First-principles data

the reactant complex of the gas-phase reaction Mo(MeCp)(CO)2(NO) + SiH(OSiH3)3 → MoH(CO)2(NO) + Si(OSiH3)3(cyclo[C(CH3)CHCHCHCH]), singlet; second reactant: a molecular model of a hydride; surface modeled: silica by r2SCAN-D4//ωB97X-D3(BJ) (remark: not checked against measurements) → 298 K enthalpy referenced to the isolated reactants -22.3 kJ/mol
reaction CCHCHCHC* → CHCHCHC* + C* on Ru/Si-terminated CsCl-type RuSi(110) precovered with 14.4 Si per nm², surface cell area 0.97 nm² by RPBE//rev-vdW-DF2 (remark: not checked against measurements; the surface itself rearranges) → ΔE_r (each adsorbed species calculated separately) 0.67 eV
amorphous InGaO_x (In/Ga = 3/1), O atom (bonded to 4 In at 2.12 to 2.26 Å), pristine, quenched model 8 by LAK on r2SCAN geometries (remark: such values missed their lab check; a learned potential made the glass) → ¹⁷O quadrupole coupling C_Q (eQV_zz/h) 2.14 MHz
Ti-doped antipolar orthorhombic Pbca HfO2 with 12.5% of the cation sites occupied by Ti, epitaxially strained to the (001) plane of the polar phase at 0% biaxial strain, in its own lowest-energy orientation, single Hf28Ti4O64 SQS by r2SCAN+rVV10 → average AIM (Bader) charge of Ti 2.36 e, average AIM (Bader) charge of Hf 2.73 e, average AIM (Bader) charge of O -1.34 e